Computed values

Compound & Symmetry & Case & Functional & Remark & Result \\
\hline
Si (elemental silicon) & Fd-3m & ordered alloy with Be on 1 of 16 Si sites, neutral Si15Be supercell, space group F-43m, uniaxial tension along [111], all other stress components relaxed & r2SCAN & - & strain energy (at 15% tensile strain) 174.3 meV/atom; strain energy (at 17.5% tensile strain) 232.9 meV/atom; strain energy (at 20% tensile strain) 295.3 meV/atom; strain energy (at 22.5% tensile strain) 358.5 meV/atom; strain energy (at 25% tensile strain) 420.3 meV/atom \\
Ta (elemental tantalum) & Im-3m & uniaxial deformation normal to the (100) planes, Poisson effect suppressed & r2SCAN & past the first instability in r2SCAN & strain energy (at 39% tensile strain) 1113.7 meV/atom; strain energy (at 42% tensile strain) 1230.6 meV/atom; strain energy (at 45% tensile strain) 1349.2 meV/atom; strain energy (at 48% tensile strain) 1469.3 meV/atom; strain energy (at 51% tensile strain) 1590.1 meV/atom; strain energy (at 54% tensile strain) 1710.7 meV/atom \\
NiAl & Pm-3m & in compression along [100], other stresses relaxed & r2SCAN & past the first instability in r2SCAN & strain energy (at 12% compressive strain) 106.8 meV/atom; strain energy (at 14% compressive strain) 162.7 meV/atom; strain energy (at 16% compressive strain) 239.6 meV/atom; strain energy (at 18% compressive strain) 342.0 meV/atom; strain energy (at 20% compressive strain) 475.4 meV/atom; strain energy (at 22% compressive strain) 645.3 meV/atom \\
SiO2 (silicon(IV) oxide) & P3121 & α-quartz phase, sheared on the (0001) plane in the [-12-10] direction, remaining stresses relaxed to zero & r2SCAN & the indices depend on the axes' setting, which may be turned 180° about c from the usual one; past the first instability in r2SCAN & strain energy (at 14% shear strain) 38.7 meV/atom; strain energy (at 14.4% shear strain) 41.0 meV/atom \\
AlN (aluminium nitride) & P63mc & wurtzite phase, under uniaxial compressive stress in the [10-10] direction & r2SCAN & - & strain energy (at 12% compressive strain) 157.1 meV/atom; strain energy (at 14% compressive strain) 205.9 meV/atom; strain energy (at 15% compressive strain) 230.5 meV/atom; strain energy (at 16% compressive strain) 254.2 meV/atom \\
GaN (gallium mononitride) & P63mc & ordered alloy with Al on 1 of 2 Ga sites, hexagonal wurtzite, P3m1-symmetric GaAlN2 cell with no net charge, containing pure Al (0001) atomic layers, stretched along [0001], free of lateral and shear stress & r2SCAN & - & strain energy (at 15% tensile strain) 238.8 meV/atom; strain energy (at 16.2% tensile strain) 270.1 meV/atom; strain energy (at 17.5% tensile strain) 299.9 meV/atom \\
Mo & Im-3m & in shear on (112) along [-1-11], other stresses relaxed & r2SCAN & - & strain energy (at 1.4% shear strain) 1.3 meV/atom; strain energy (at 3.5% shear strain) 8.2 meV/atom; strain energy (at 7% shear strain) 32.7 meV/atom; strain energy (at 10.5% shear strain) 71.8 meV/atom; strain energy (at 14% shear strain) 122.6 meV/atom; strain energy (at 17.5% shear strain) 179.9 meV/atom \\
LiTaO3 (lithium metatantalate) & R3c & LiNbO3-type, uniaxial compression along [0001], other stress components relaxed & r2SCAN & - & strain energy (at 0.8% compressive strain) 0.5 meV/atom; strain energy (at 2% compressive strain) 3.2 meV/atom; strain energy (at 4% compressive strain) 12.7 meV/atom; strain energy (at 6% compressive strain) 28.8 meV/atom; strain energy (at 8% compressive strain) 51.6 meV/atom; strain energy (at 10% compressive strain) 81.3 meV/atom \\
Cu (copper) & Fm-3m & stretched along [100], otherwise unconstrained & r2SCAN & - & strain energy (at 1% tensile strain) 0.3 meV/atom; strain energy (at 2.5% tensile strain) 1.9 meV/atom; strain energy (at 5% tensile strain) 8.2 meV/atom; strain energy (at 7.5% tensile strain) 18.9 meV/atom \\